Computed values

[ωB97X-D3(BJ)] gaseous Ti(OtBu)4, name: tetrakis(tert-butoxo)titanium: shortest centre–ligand Ti–O bond distance = 1.794 Å, center-to-ligand d_max(Ti–O) = 1.805 Å, min ∠O-Ti-O = 108 degrees, maximum O-Ti-O angle = 111 degrees